Calculated properties

Ga7SbSe20(10-1) surface (Cm)
functional: r2SCAN+rVV10
surface energy: 0.1 J/m²

LiPbInO4(001) surface (Imma)
functional: r2SCAN+rVV10
surface energy: 1.1 J/m²

CuV4O11(010) surface (Cm)
functional: r2SCAN+U+rVV10
surface energy: 0.9 J/m²

scheelite-type barium tungsten oxide(001) surface (I41/a)
functional: DFT (r2SCAN)
surface energy: 0.5 J/m²

Y6Ir5(001) surface (Immm)
functional: DFT (r2SCAN)
surface energy: 1.3 J/m²

carbon disulphide(100) surface (Cmce)
functional: r2SCAN+rVV10
surface energy: 0.1 J/m²

ordered Hf0.5Ti0.5C(10-14) surface (R-3m)
functional: DFT (PBEsol)
surface energy: 1.9 J/m²

Zr2Fe3Si(10-11) surface (P63/mmc)
functional: DFT (r2SCAN)
surface energy: 2.5 J/m²

V3Sn(130) surface (Cmcm)
functional: DFT (r2SCAN)
surface energy: 1.7 J/m²

Zr6P2O(001) surface (C2/m)
functional: DFT (r2SCAN)
surface energy: 1.9 J/m²

Ga2ZrI6(10-17) surface (R-3)
functional: r2SCAN+D4
surface energy: 0.1 J/m²

Ga2AlAsTe3(010) surface (Cm)
functional: DFT (r2SCAN)
surface energy: 0.4 J/m²

Ac3Rh2(01-12) surface (R-3c)
functional: DFT (r2SCAN)
surface energy: 0.7 J/m²

Ti6Ni16Ge7(100) surface (Fm-3m), spin-paired calculation
functional: DFT (LDA)
surface energy: 2.4 J/m²

dizirconium silicide(101) surface (I4/mcm)
functional: r2SCAN+rVV10
surface energy: 2.3 J/m²

Y4Mg3Zn (P4/mmm), (110) surface
functional: r2SCAN+rVV10
surface energy: 1.1 J/m²